First-principles data

tetragonal NaTbO2 (#141) (evaluated at temperature T = 600 K) was studied in r²SCAN, where its intragrain lattice thermal conductivity along a for a grain size of 100 nm equals 2.1 W/(m·K), its intragranular κ_lat along the b axis (grain size 100 nm) equals 2.1 W/(m·K) and its c-axis lattice thermal conductivity of a single 100 nm grain equals 2.1 W/(m·K).

Within r²SCAN, Sr2CdWO6 (P21/c) (at 300 K) is found to have an intragrain lattice thermal conductivity along a for a grain size of 100 nm of 2.1 W/(m·K), an intragranular κ_lat along the b axis (grain size 100 nm) of 2.0 W/(m·K) and a c-axis lattice thermal conductivity of a single 100 nm grain of 2.2 W/(m·K).